Calculated properties

Pt3AuSb8 (R-3), (0001) surface, 3.8 Å film by DFT (PBEsol) => surface energy per unit area 0.63 J/m²